rigid-ion Morse (force field) predicts that Ti2SrBaO6 (space group No. 107) (remark: doubtful: the cell and its end members may not have kept one structure) has an energy of mixing from BaTiO3 and SrTiO3 in the P4mm structure of 5.881 meV/atom.